Computed values

[DFT-PBE] Ba2 O6 Sc1 Ta1 in #123: direction-averaged hole mass mh (harmonic mean) = 1.619 m_0
[DFT-PBEsol] Al1 Ga1 In1 N3 in #186: direction-averaged hole mass mh (harmonic mean) = 0.595 m_0, Voigt–Reuss–Hill shear modulus = 83.09 GPa, E_VRH = 214.1 GPa, single-crystal elastic constant C11 = 283.7 GPa, single-crystal elastic constant C12 = 112.8 GPa